At the r2SCAN+rVV10 level, the etch step (*O)3SnF + HF(g) + H2O(g) → (*O)2SnF2···*OH + H2O(g) (HF adding across the Sn-O back bond, with H2O as the proton's relay; Sn in place of the reacting Si atom) on α-cristobalite SiO2(101) with 4.9 single silanols per nm² (1.63 nm² cell) shows a change in outward dipole moment per cell after the reaction step and removal of any gaseous product, relative to the surface before the step of -0.18 e Å.

At the r2SCAN+rVV10 level, the etch step (*O)(*Si)(*SiH)SiF + HF(g) + H2O(g) → (*O)(*SiH)SiF2 + *SiH + H2O(g) (HF breaking the Si-Si back bond, with H2O as the proton's relay; O inserted in one of its back bonds) on hydrogen-passivated Si(100)-2×1 surface with one hydrogen atom on each dimer atom (in-plane cell area of 1.18 nm²) (remark: the saddle covers only a later part of the step) shows a change in surface-normal dipole per cell at the TS vs. the pre-reaction surface (outward positive) of 0.23 e Å, a net charge on the reacting F atom at the transition state from Hirshfeld population analysis of -0.14 e and a net charge on the reacting O atom at the transition state from Hirshfeld population analysis of -0.07 e.